According to rVV10, ZrSn3SSe7 (No. 156) has a computed energy band gap of 0.29 eV.

According to DD-RSH-CAM, Na4OBr2 (No. 139) has a computed Eg^dir of 5.246 eV.

Experiment gives unstrained BeS (F-43m) a band gap of 5.5 eV. According to GLLB-SC, wurtzite BeS (+1% biaxial strain in the (0001) plane) has a computed energy band gap of 5.89 eV.

At the MACE-MPA-0 (machine-learned potential) level, wurtzite InP (No. 186) (+1.5% uniaxial strain along [1-100]) shows an energy relative to the unstrained structure of 1.363 meV atom⁻¹ and a uniaxial stress (+ tensile, − compressive) of 1.098 GPa.